First-principles data

| compound | symmetry | system | theory | remark | result |
|---|---|---|---|---|---|
| chd* → cyclo[CH₂CHCHCHCHCH]* + H* on Ru(0001) with 7.9 CO nm⁻² preadsorbed | - | 1.02 nm² cell, chd: 1,3-cyclohexadiene | harmonic transition-state theory on RPBE//rev-vdW-DF2 | may be too fast, as any rise to the separated fragments isn't counted; the reactant is unbound in this method, so this means little | log10 of the forward rate constant in s⁻¹ (200 °C) 12.9; log10 of the forward rate constant in s⁻¹ (300 °C) 13.0; log10 of the forward rate constant in s⁻¹ (400 °C) 13.0 |
| inward diffusion of O at the TiN(100) surface | - | 1.4 O atoms/nm², from its most stable site up to 2.15 Å deep to that 2.15 to 4.3 Å deep | r2SCAN+rVV10 on rescaled rev-vdW-DF2 geometries | not checked against measurements; a host atom moved far off its site; not the effective barrier, as the route passes a lower minimum that would trap the atom | energy of the saddle point relative to the starting site (without zero-point energy) 3.37 eV |
| H-terminated Si₀.₅Ge₀.₅(100)-(2×1) with one H per dimer atom | - | etch step (*Ge)(*Si)(*SiH)Ge(OH) + H2O(g) + H2O(g) → (*Si)(*SiH)Ge(OH)2 + *GeH + H2O(g) (H2O breaking the Ge-Ge back bond, with a second H2O as the proton's relay), at the Ge that starts bonded to O at 1.81, Si at 2.40, Si at 2.47 and Ge at 2.45 Å, whose 2.45 Å bond breaks, 1.22 nm² cell | transition-state theory on r2SCAN+rVV10 | this method missed its lab check on barriers; one random arrangement of the alloy | log10 of the rate constant of crossing the barrier in s⁻¹ (from the adsorbed state, 25 °C) -20.3; log10 of the rate constant of crossing the barrier in s⁻¹ (from the adsorbed state, 250 °C) -6.9; log10 of the rate constant of crossing the barrier in s⁻¹ (from the adsorbed state, 600 °C) 0.3 |
| cubic Y₂O₃ | Ia-3 | fluorine substitutional on oxygen adjacent to an yttrium vacancy, charge -1, spin 1/2, on the Y site with 6 O at a mean 2.28 Å, about C1 symmetry, nucleus: O with 4 Y at 2.27 to 2.37 Å, 2.76 Å from the atom with the most spin | HSE06 hybrid DFT | this charge is never the stable one | net p spin on the atom (in its PAW sphere) 0.037 electrons |
| amorphous 1:2:1 indium-gallium-zinc oxide | - | Ga atom (bonded to 5 O at 1.84 to 2.00 Å), defect-free, quenched sample 8 | r2SCAN meta-GGA | such values missed their lab check; a learned potential made the glass | quadrupole coupling C_Q of ⁷¹Ga -8.5 MHz; field-gradient asymmetry η 0.11 |
| 2H-WSe₂ (P63/mmc) substitutionally doped with bromine to 3.2×10²⁰ cm⁻³ (1% of the selenium sites) | - | bulk layered crystal, periodic array of neutral dopants, at the undoped r2SCAN+rVV10 lattice, no spin-orbit coupling | r2SCAN on r2SCAN+rVV10 geometries | the same calculation in HSE06 missed its lab check | optical effective mass of the electrons 0.647 m_e; unscreened plasma energy 0.829 eV |
| aqueous conversion of [Co(C2H3O2)(OH)(H2O)4]⁺ (octahedral, singlet, ligand bound by 1 carboxyl O) to [Co(C2H3O2)(OH)(H2O)3]⁺ (octahedral, singlet, ligand bound by 2 carboxyl O) | - | balanced by liquid water; ligand, in any protonation state: acetate | PBE0-D3(BJ)/SMD//B3LYP-D4 with no outer waters | not checked against measurements | standard Gibbs energy change at 25 °C 9.5 kJ/mol |
| bond-breaking step that turns adsorbed RuH₂(PF₃)₂ into adsorbed RuH(PF₃)₂ plus hydrogen adatom on Al/Ru-terminated RuAl(110) | - | - | rev-vdW-DF2 | this method puts whole depositions too far uphill; a bond is so stretched that an adsorbate may be little more than its pieces; a ligand is bound by another atom than usual | reaction energy (each species adsorbed separately) -0.05 eV |
| m-HfO₂ | - | carbon substitutional on oxygen adjacent to a tantalum substitutional on hafnium, charge 0, spin 1/2, on the O site with 4 Hf at a mean 2.20 Å, about C1 symmetry, nucleus: O with 4 Hf at 2.14 to 2.23 Å, 2.75 Å from the atom with the most spin | DD-PBE0 on HSE06 geometries | this charge is never the stable one | isotropic ¹⁷O hyperfine coupling a -5.17 MHz; axial ¹⁷O hyperfine coupling b (A∥ = a + 2b) -3.17 MHz; quadrupole coupling eQVzz/h of ¹⁷O -0.71 MHz; net spin on the atom (in its Voronoi cell) 0.019 electrons |
| ZrS₂-supported PtSSe layer (S-Pt-Se bottom to top) in AbC BcA registry | - | sites lettered from the bottom, anions in capitals, strained to a common lattice | HSE06-D3(BJ) on r2SCAN+rVV10 geometries | not checked against measurements | electrostatic potential step (vacuum above minus below) 753.3 mV |
| C | Fd-3m | substitutional aluminum adjacent to substitutional beryllium, in its lowest form at each charge | HSE06 hybrid DFT | - | relaxation volume (charge -1, Fermi level at the valence band top) 9.9 Å³; relaxation volume (charge -1, Fermi level at the conduction band bottom) 9.0 Å³; slope of the formation energy with tensile biaxial strain in the (001) plane (charge -1, Fermi level at the valence band top) -511 meV/%; slope of the formation energy with tensile strain under uniaxial stress along [110] (charge -1, Fermi level at the valence band top, minimum over orientations) -363 meV/%; slope of the formation energy with tensile strain under uniaxial stress along [110] (charge -1, Fermi level at the valence band top, maximum over orientations) -143 meV/% |
| interstitial H near the interface of SiO2 on the polar faces of 4H-SiC | - | 3.1 Å into the amorphous SiO2 from interface 2, the C face, (000-1), of 4H-SiC against SiO2, bonded to 1 O at charge +1, bonded to 1 O at charge -1 | TASK | one site in one model; its rebonding leaves an atom further out short of a bond; the H stays a proton, with its electrons on the stack's own atoms; the same calculation in HSE06 missed its lab check | effective correlation energy U (charge 0) 1.64 eV |